Calculated properties

compound  space group  theory  result
Pd5SnTeSe  Cmmm, #65  r2SCAN+D3(BJ)  average distance from Se to its 4 nearest neighbors 2.501 angstrom
HgMg2SeSTe  Cm  HSE06  average distance from Se to its 4 nearest neighbors 2.627 angstrom; average distance from S to its 4 nearest neighbors 2.517 angstrom